First-principles data

DFT (r2SCAN) predicts that CaGd2O4 (Fd-3m, #227) has a heat of formation of -3.5 eV/atom.